Calculated properties

Compound, Space group, Method, V/N [Å³ per atom]
tetragonal CaNiPb, P4/nmm, DFT (PBEsol), 23
CuAlGaS3Br, Cm, PBEsol+U, 21
CdIrNiPb, F-43m, r2SCAN-L, 17
tetragonal BaCu2As2, P4/nmm, HSE03, 20